[rev-vdW-DF2] (101) surface of α-cristobalite SiO2 with 4.9 Q³ silanols/nm², band of the symmetric C-H stretch of CH3 bonded to Si (3 modes per cell) at the reacting site before the step O-SiMe3* + HfCl4 → O-HfCl3* + SiMe3Cl (earlier: SiMe3(NMe2) binds at O-H and loses NMe2 as HNMe2), supercell cross-section 1.6 nm² (remark: not checked against measurements): IR intensity per cell with the field normal to the surface = 2.5 km/mol
[rev-vdW-DF2] clean p(2×2)-reconstructed Ge(100) surface with asymmetric dimers, band of the skeletal bend at N bonded to two C, Ge and Hf (mixed with the skeletal bend at Ge bonded to three Ge and N; skeletal bend at CH2 bonded to C and N; the 3rd highest in wavenumber of 3 such; one mode per cell) at the reacting site after the step Hf(NEtMe)4 → Hf(NEtMe)3* + NEtMe*, supercell cross-section 1.3 nm² (remark: not checked against measurements; the product may have lower forms): IR intensity per cell with the field normal to the surface = 0.1 km/mol
[PBEsol] O/Mo(110) (2×1), 0.5 ML in threefold hollow sites, band of the bend of SH bonded to three Mo (the lower in wavenumber of 2 such; one mode per cell) at the reacting site after the step H2S → SH* + H* (H2S dissociates at a bond to H), supercell cross-section 1.1 nm² (remark: not checked against measurements; the product may have lower forms): IR intensity per cell with the field normal to the surface = 0.1 km/mol
[r2SCAN+rVV10] OH-terminated amorphous InGaZnO4 (6.9 OH nm⁻²), band of the skeletal bend at N bonded to two C and Si (mixed with the torsion of CH3 bonded to C; skeletal bend at CH2 bonded to C and N; the lower in wavenumber of 2 such; one mode per cell) at the reacting site before the step O-H* + O-SiH2(NEt2)* → (O)2SiH2* + HNEt2 (earlier: SiH2(NEt2)2 binds at O-H and loses NEt2 as HNEt2), supercell cross-section 1.2 nm² (remark: not checked against measurements; one small patch, and a learned potential made the glass): IR intensity per cell with the field normal to the surface = 0.1 km/mol
[PBEsol] monoclinic HfO2(001) surface after amination, with 3.8 bridging NH2 per nm² and 3.8 bridging OH per nm², band of the bend of OH bonded to two Hf (the highest in wavenumber of 3 such; one mode per cell) at the reacting site after the step N-H* + MoO2Cl2 → N-MoO2Cl* + HCl, supercell cross-section 1.1 nm² (remark: not checked against measurements; the product may have lower forms; rough, from few k-points): IR intensity per cell summed over both in-plane directions = 140 km/mol
[r2SCAN+rVV10] bare Rh(111) surface, band of the in-plane vibration of H bonded to three Rh (the higher in wavenumber of 2 such; one mode per cell) at the reacting site before the step Me* + H* → CH4 (earlier: CH4 dissociates at a bond to H), supercell cross-section 1.0 nm² (remark: not checked against measurements): IR intensity per cell with the field normal to the surface = 0.1 km/mol
[rev-vdW-DF2] β-Si3N4(0001) covered with NH2 (6.0 nm⁻²) and NH (6.0 nm⁻²), band of the N-H stretch of weakly hydrogen-bonded NH2 bonded to Hf and Si (mixed with the antisymmetric N-H stretch of hydrogen-bonded NH2 bonded to Hf and Si; the higher in wavenumber of 2 such; one mode per cell) at the reacting site after the step N-H* + HfI4 → N-HfI3* + HI, supercell cross-section 1.5 nm² (remark: not checked against measurements; the product may have lower forms): IR intensity per cell with the field normal to the surface = 12 km/mol
[rev-vdW-DF2] hydroxylated alpha-Al2O3 (0001) carrying 15.3 × 10¹⁴ bridging OH/cm², band of the bend of CH bonded to two C and Ru (mixed with the C-C stretch of CH bonded to two C and Ru; the 3rd highest in wavenumber of 5 such; 2 modes per cell) at the reacting site after the step O-H* + RuCp2 → O-Ru(C5H5)* + CpH, supercell cross-section 1.4 nm² (remark: not checked against measurements; the product may have lower forms): IR intensity per cell with the field normal to the surface = 0.3 km/mol
[PBEsol] (2×1)-reconstructed Si(100) surface with each dimer capped by one NH2 and one H and all NH2 on the same side of the row, band of the antisymmetric C-H stretch of CH3 bonded to N (the lower in wavenumber of 2 such; 3 modes per cell) at the reacting site after the step N-H* + Hf(NEtMe)4 → N-Hf(NEtMe)3* + HNEtMe, supercell cross-section 1.2 nm² (remark: not checked against measurements; the product may have lower forms): IR intensity per cell with the field normal to the surface = 33 km/mol
[r2SCAN+rVV10] (NH2 + H)/AlN(10-10) at full coverage (one NH2 atop each surface Al, one H atop each surface N), band of the Al-N stretch of NH2 bonded to Al (2 modes per cell) at the reacting site before the step N-H* + SiMe3(NMe2) → N-SiMe3* + HNMe2, supercell cross-section 0.9 nm² (remark: not checked against measurements): IR intensity per cell with the field normal to the surface = 44 km/mol
[PBEsol] (2×2)-O/Ir(111), 0.25 ML in fcc hollow sites, band of the Ru-C stretch of CH bonded to two C and Ru (mixed with the skeletal bend at C bonded to three C and Ru; skeletal bend at CH bonded to two C and Ru; 5 modes per cell) at the reacting site after the step Ru(EtCp)2 → C14H17Ru* + H* (Ru(EtCp)2 dissociates at a C-H bond of an ethyl's CH3), supercell cross-section 1.0 nm² (remark: not checked against measurements; the product may have lower forms): IR intensity per cell with the field normal to the surface = 10 km/mol
[PBEsol] bare W(110), band of the symmetric W-O stretch of O bonded to C and two W (mixed with the Mo-C stretch of C bonded to Mo and O; 2 modes per cell) at the reacting site after the step Mo(CO)6 → Mo(CO)5* + CO*, 1.1 nm² cell (remark: not checked against measurements; the product may have lower forms): IR intensity per cell with the field normal to the surface = 0.5 km/mol